(001) Y2LuScO6 surface [P2_1/c], d_slab = 8.6 Å by r²SCAN -> surface energy 1.41 J/m²
(100) PtCu3 surface [I4/mmm], d_slab = 3.7 Å by r²SCAN -> surface energy 1.86 J/m²
Ti4Mo [I4/m], (100) surface, 10.7 Å film by HSEsol (remark: doubtful: it includes the strain energy of another functional's geometry) -> surface energy 2.67 J/m²
FePd5Cu6 [Immm], (001) surface, 5.7 Å film by EAM (force field) -> surface energy 1.61 J/m²
La3Cu [P4/mmm], (110) surface, 7.7 Å film by optB88-vdW (remark: doubtful: it includes the strain energy of another functional's geometry) -> surface energy 0.88 J/m²
(110) Ti3IrO surface [Cmcm], d_slab = 8.6 Å by PBEsol (remark: doubtful: the cells may differ in a second way, such as a distortion that only some of them made, so their differences needn't come from the stated change) -> surface energy 2.25 J/m²
V4MnAl [P4/mmm], (110) surface, 6.3 Å film by PBEsol (remark: doubtful) -> surface energy 2.70 J/m²
(100) Co3Pt4Ni2 surface [C2/m], d_slab = 7.8 Å by MACE-MPA-0 (machine-learned potential) -> surface energy 2.14 J/m²